Computed values

MgB2GeN4 (I-42m) by RPA@r²SCAN => E_form -0.55 eV atom⁻¹
La3Tl2Zn (P-3m1) by DFT (LDA) (remark: doubtful: it includes the strain energy of another functional's geometry) => E_form -0.38 eV atom⁻¹